Calculated properties

[HSE06 hybrid DFT] Ta6WMo5 intermetallic in C2/m, #12, Hf_Mo (site 3 of 3), 1 out of 10: average DOS within approximately ±0.4 eV of the Fermi level = 0.648 states/eV per atom
[vdW-DF3-opt2] scandium palladium antimonide Sc3Pd12Sb in P4/mmm, #123: average DOS within approximately ±0.4 eV of the Fermi level = 0.553 states/eV per atom
[v2-sregTM] Nb2C in Pnma, Si substituting for C, 1 in 8: average DOS within approximately ±0.4 eV of the Fermi level = 0.499 states/eV per atom
[HSE06 hybrid DFT] La3IrPt2 in C2/m: average DOS within approximately ±0.4 eV of the Fermi level = 0.469 states/eV per atom